## hydroxylated monoclinic ZrO₂(-111) with 4.5 bridging OH nm⁻², reaction O-H* + Ru(EtCp)2 → O-Ru(EtCp)* + EtCpH (Ru(EtCp)2 = bis(ethylcyclopentadienyl)ruthenium) at a full inhibitor layer of butanal (bound by butanal + H* → C4H9O*; 3.0 per nm²), less one molecule per cell,, simulation cell cross-section 1.33 nm²
optB88-vdW//r²SCAN+rVV10 results
remark: not checked against measurements; the separated products may be too high
net reaction energy with reactants and products at infinite separation: 1.19 eV

## h-BN, nitrogen vacancy (VN), at the measured lattice, charge 0, spin 1/2, about Cs symmetry, nucleus: B with 2 N at 1.44 Å, with the most spin
DD-PBE0 on HSE06 geometries results
isotropic component of the boron-11 hyperfine interaction: 273 MHz
axial part b of the boron-11 hyperfine tensor (where A∥ = a + 2b): 20.3 MHz
e²qQ/h for ¹¹B: 3.28 MHz
spin-up minus spin-down electron count in the atom's Voronoi cell: 0.370 electrons

## Si in place of Hf at the 180° domain wall on (010) in polar orthorhombic (Pca21) HfO2, with the tetragonal pattern reversed and the polar layers in register, which is locally Pbca, charge 0, defect at (0, 0, 0) of the non-polar parent's cell, one defect per 106 Å² of wall
r²SCAN on r²SCAN+rVV10 geometries results
remark: not checked against measurements
defect–wall interaction energy, with attraction counted as positive: 0.007 eV
absolute value of the defect energy difference between the two domains: 0.001 eV

## amorphous SiO₂ bearing 1.4 free OH groups per nm², ligand transfer O* + Htfac → O-H* + tfac* (tfac = trifluoroacetylacetonate), which hands tfac to a top Si atom (originally bonded to 4 O), 1.45 nm^2 surface supercell
RPBE//r²SCAN+rVV10 results
remark: not checked against measurements; one patch of a glass that a learned potential made; other bonds change too; the site is in a strained three-membered ring; the surface is metastable, as it has a lower form
energy barrier for the back reaction: 1.21 eV

## noncentrosymmetric orthorhombic Pca2₁ polymorph of HfO₂, coherently strained (101) film, +3% biaxial, single ferroelectric domain, 1-axis long, 3-axis parallel to the fluorite-referenced polarization
PBEsol results
remark: not checked against measurements; functionals disagree widely
effective thin-film piezoelectric coefficient d33,f (substrate-clamped, along the surface normal): -2.34 pm/V

## TiAl (P4/mmm), slip by 1/2[1-10] on (111), under 2% compressive biaxial strain in the plane
r2SCAN results
remark: not checked against measurements; a lower, probably false magnetic state was set aside
unstable stacking-fault energy, also relaxed sideways: 615 mJ/m²
fractional slip displacement at the energy maximum, with lateral as well as normal relaxation: 0.34

## oxygen interstitial (O_i) in a-In-Ga-Zn-O with In:Ga:Zn = 2:1:3, at a site where it rests at charge 0 as a peroxide ion, with O bonded to Zn at 1.90 Å, Zn at 2.05 Å, and O bonded to Zn at 2.08 Å, Zn at 2.12 Å, In at 2.14 Å, Fermi level at the conduction band minimum, against ½O2
DD-PBE0 results
remark: a learned potential made the glass; not checked against measurements, and a related check on crystals missed; a single hole may be bound too weakly; one site in one model
formation energy of the defect in the -1 charge state: -0.33 eV

## 4H-SiC (P6₃mc, #186), vacancy–aluminum defect pair (VC–AlSi), 4H polytype, charge -2, spin 1/2, on the hexagonal site of Si and the quasi-cubic site of C, about Cs symmetry, nucleus: Si with 3 C at 1.90 to 1.94 Å, with the most spin, mean of 2 alike
PBEsol on HSE06 geometries results
remark: the isotropic part lacks core polarization
isotropic hyperfine constant a(²⁹Si): -299 MHz
silicon-29 dipolar hyperfine coupling constant (A∥ − A_iso)/2: -26.9 MHz

## SiMe3(NHSiMe3) adsorbed on Si0.5Ge0.5(100)-(2×1), with one H on each dimer atom, molecular adsorption, coverage 0.82 nm⁻²
r²SCAN+rVV10 results
remark: one random arrangement of the alloy
deformation energy of the surface: 0.00 eV
deformation energy of the adsorbate: 0.01 eV
adsorbate-surface interaction energy E_int at the adsorbed geometry: -0.50 eV
dispersion component of the adsorption energy from the nonlocal correlation functional: -0.40 eV

## C (Fd-3m, #227), zirconium on a lattice site (ZrC), charge q = 0, n_def = 1×10²⁰ cm⁻³
HSE06 (partly with r²SCAN force constants) + T-matrix and Boltzmann transport results
remark: the same calculation in r2SCAN missed its lab check; from a small supercell, whose images affect the defect strongly
drop in κ_lat at T = 300 K: 82 %
Δ(1/κ) at 300 K: 1.8 m K/kW

## a-Ga-Zn-O (cation ratio Ga:Zn = 1:1), O atom (bonded to 3 Ga at 1.85 to 1.89 Å) (the higher in coupling of 2 such), no defects, quench #1
r²SCAN with semicore states results
remark: such values missed their lab check; a learned potential made the glass
C_Q(¹⁷O): 5.92 MHz

## Ge(111) covered by 1 ML Cl (one per top Ge atom), etch step (*Ge)GeCl3 + HCl(g) → *GeH + GeCl4(g) (HCl breaking the last Ge-Ge back bond; once the site has reacted with 2 HCl), 1.25 nm^2 surface supercell
r²SCAN+rVV10 results
remark: includes the strain of a crowded layer; its electronic state is in doubt; other bonds change too
ΔZPE of activation from the adsorbed state: -0.05 eV
ZPE correction to the transition-state energy (vs. separated reactants): -0.03 eV

## aqueous oxidation of the Si-H bond of Si(OSiH3)(SiH3)(OH)-H (a cluster model of silicon with oxygen) by peracetic acid, 3 extra explicit H2O, [etchant] = 1 M, multistep oxidation pathway
PBE0-D3(BJ)/SMD//B3LYP-D4 results
remark: this method missed its lab check
ΔGRC relative to isolated reactants (T = 25 °C): 15.7 kJ/mol
Gibbs activation energy ΔG‡ of TS1 measured from the separate reactants (2 H transfers with formation of the Si-O bond, 25 °C): 57.7 kJ/mol
free energy ΔG of the reaction intermediate referenced to infinitely separated reactants (adduct, 25 °C): 59.5 kJ/mol
free energy of the second transition state (H–O bond forming, Si–H and O–O bonds breaking, hydrogen transfer) with respect to the isolated reactants at 25 °C: 80.1 kJ/mol
ΔGPC relative to isolated reactants (T = 25 °C): -437.1 kJ/mol

## wurtzite AlN co-doped with Be (12.5% of cation sites) and Si (12.5% of cation sites), 0 GPa, Al₃₆Be₆Si₆N₄₈ quasirandom supercell, single configuration
PBEsol results
ε11^S (static, ⊥ c): 8.90
c-axis static dielectric constant, strain-clamped: 10.57

## bare Cu(111) surface, Ga atom (in ClGa; bonded to Cl, and to 3 Cu of the surface) of reacted GaCl3 (split into ClGa (on Cu) and 2 × Cl (on Cu)), coverage = 1.14/nm2
r²SCAN ΔSCF on r²SCAN+rVV10 geometries results
remark: its lab check passed, but had no case like this; its calibration, in a metal, may not carry over; other products may be lower
gallium 2p3/2 electron binding energy below the Fermi level after calibration against a single experimental peak: 1116.89 eV

## Ge–Si oxidation by HO₂⁻(aq) in SiGe modeled as the GeH(SiH₃)F-SiH₃ cluster, 3 extra explicit H2O, [etchant] = 1 M, multistep oxidation pathway
ωB97M-V/SMD//B3LYP-D4 results
remark: this method missed its lab check; ωB97M-V's barriers for Ge and SiGe are far above those from measured etch rates
Gibbs free energy barrier at 25 °C (largest rise from the reactants or any preceding minimum, including off-path minima): 41.3 kJ/mol
log10 of the per-bond transition state theory rate in s⁻¹ at 25 °C in 1 M etchant: 5.6
log10 of the dilute-limit bimolecular TST rate constant per bond in M⁻¹ s⁻¹ at 25 °C: 8.8